First-principles data

| crystal | space group | case | functional | result |
|---|---|---|---|---|
| ordered Mg0.25Hg0.75Te | Pm | - | PBEsol | volumetric mass density 6.871 g/cm^3; mean nearest-neighbor separation 2.806 Å; unit-cell parameter a 7.525 Å; length of lattice vector b 4.600 Å; c-axis lattice parameter 7.933 Å; lattice angle β of the conventional cell 90.00 degrees |
| Al2Ru | I4/mmm | biaxial ε∥ = -1%, (001) plane | PBEsol | E(ε) − E(0) 3.067 meV per atom; average of the two in-plane principal stresses (tension taken as positive) -3.406 GPa |